crystal & system & theory & remark & energy of the 0/-1 transition level relative to the valence-band edge of Si0.75Ge0.25 [eV] \\
\hline
Si dangling bond (backed by two Si and one O) with added O near the interface of SiO2 on Si0.75Ge0.25(001) strained to Si & 0.8 Å into the Si0.75Ge0.25 from interface 2 & HISS & one site in one model; a lower structure may be missing; the passivant also bonds to other atoms; the same calculation in HSE06 missed its lab check & 0.36 \\